DFT results

| crystal | space group | case | method | remark | energy of substitution [eV] |
|---|---|---|---|---|---|
| Cu | Fm-3m | Au substituting for Cu, 1 in 27 | PET-MAD-S 1.6 (machine-learned potential) | - | 0.1 |
| Mg2Si | Fm-3m | Ag substituting for Mg, 1 in 32 | DFT-PBEsol | doubtful | 0.6 |
| Ba2TiNbO6 | P4/mmm | Mg substituting for Ti, 1 in 4 | DFT-PBE | - | 0.5 |
| TlGaTeSe | Ama2, No. 40 | substitutional As on the Se site (As_Se) (site 2 of 2), 1 in 8 | DFT (r2SCAN) | - | 1.9 |
| 1T-TiSe2 | P-3m1, No. 164 | substitutional Bi on the Ti site (Bi_Ti), 1 in 9 | r²SCAN+rVV10 | - | 4.0 |
| K3Au3Sb2 | R-3m, No. 166 | substitutional Ge on the Sb site (Ge_Sb), 1 in 8 | rVV10 | doubtful: it includes the strain energy of another functional's geometry | 0.9 |
| MgRh2O4 | I41/amd, No. 141 | substitutional Ru on the Rh site (Ru_Rh), 1 in 8 | DFT-PBEsol | - | 0.4 |
| NaLiAl2O4 | C2/m, No. 12 | substitutional Ba on the Na site (Ba_Na), 1 in 4 | PBE+D3(BJ) | doubtful: it includes the strain energy of another functional's geometry | 4.7 |
| cubic InP | F-43m, No. 216 | substitutional Hg on the In site (Hg_In), 1 in 16 | DFT-PBEsol | doubtful | 1.3 |
| epsilon-AuSn2 | - | substitutional Sb on the Sn site (Sb_Sn) (site 1 of 2), 1 in 16 | MACE-MPA-0 (machine-learned potential) | - | 0.1 |
| As | - | Se at a substitutional site (Se_As) in a sheet, under +2% of biaxial strain in its plane, 1 in 32 | DFT (LDA) | - | 0.8 |
| BC2N | Pmm2 | S substituting for B, 1 in 8 | PET-OMat-S (machine-learned potential) | - | 9.4 |
| SnGeSi8 | R3m, No. 160 | substitutional Bi on the Sn site (Bi_Sn), 1 in 4 | DFT-PBEsol | doubtful: it includes the strain energy of another functional's geometry | 1.0 |
| LiTiO2 | P4/mmm | H substituting for O (next to 4 Li and 2 Ti), 1 in 16 | DFT-PBEsol | doubtful: it includes the strain energy of another functional's geometry | 5.2 |
| SnNbS4 | P3m1, No. 156 | substitutional In on the Nb site (In_Nb), 1 in 4 | rev-vdW-DF2 | - | 2.1 |
| GaTe | P-3m1, No. 164 | substitutional Zn on the Ga site (Zn_Ga), 1 in 18 | SevenNet-l3i5 (machine-learned potential) | - | 0.0 |
| Ge7Si5 | P3m1, No. 156 | substitutional In on the Si site (In_Si) (site 1 of 5), 1 in 15 | PET-OMAD-S (machine-learned potential) | - | 0.8 |
| Ga5AlAs6 | P3m1 | In substituting for Ga (site 3 of 5), 1 in 15 | vdW-DF | doubtful: it includes the strain energy of another functional's geometry | 0.3 |
| Ga3Al3As5Sb | P3m1, No. 156 | substitutional Sn on the Al site (Sn_Al) (site 2 of 3), 1 in 12 | DFT-PBE | doubtful | 1.2 |
| Y2Sc3N5 | C2/m | Zr substituting for Sc (site 1 of 2), 1 in 9 | PET-MAD-S 1.6 (machine-learned potential) | - | -0.2 |
| CuBiSCl2 | Cmcm, No. 63 | substitutional I on the S site (I_S), 1 in 6 | PBE+D3 | doubtful: it includes the strain energy of another functional's geometry | 1.2 |
| antiperovskite Y3TlC | - | substitutional Ga on the Tl site (Ga_Tl), 1 in 8 | DFT-PBEsol | - | 0.2 |
| ilmenite-type MgSnO3 | R-3, No. 148 | substitutional Cu on the Mg site (Cu_Mg), 1 in 8 | DFT-PBEsol | - | 5.4 |
| Mo3CrN4 | P-6m2, No. 187 | substitutional C on the N site (C_N) (next to 6 Mo), 1 in 16 | DFT-PBEsol | doubtful: it includes the strain energy of another functional's geometry | 0.7 |
| Pt2SSe3 | P3m1 | Te substituting for Se (site 1 of 3), 1 in 12 | PBE+D3(BJ) | - | 0.2 |
| Zr2CN | R-3m | P substituting for N, 1 in 7 | MACE-MPA-0 (machine-learned potential) | - | 2.2 |
| GaAlP2 | R3m | Te substituting for P (next to 1 Al and 3 Ga), 1 in 14 | PET-OMat-S (machine-learned potential) | - | 0.8 |
| ZrTiSi4 | F222, No. 22 | substitutional Ta on the Zr site (Ta_Zr), 1 in 6 | DFT-PBE | - | 0.0 |
| NbWS2Se2 | P-6m2 | Sb substituting for S, 1 in 8 | r²SCAN+D3(BJ) | - | 2.7 |
| Bi2Pd | I4/mmm, No. 139 | substitutional As on the Bi site (As_Bi), under -1.2% of biaxial strain in the (001) plane, 1 in 18 | vdW-DF-C09 | doubtful: it includes the strain energy of another functional's geometry | 0.2 |
| TaPtS3Se | P3m1, No. 156 | substitutional N on the S site (N_S) (site 2 of 3), 1 in 12 | PBE+D3(BJ) | - | 3.1 |
| SnSi5Ge6 | C2, No. 5 | substitutional Sb on the Sn site (Sb_Sn), 1 in 4 | DFT-PBEsol | - | 0.6 |